Calculated properties

- ScBiO<sub>2</sub>Te (I4mm): MACE-MPA-0+D3(BJ) (machine-learned potential) bulk modulus K 92 GPa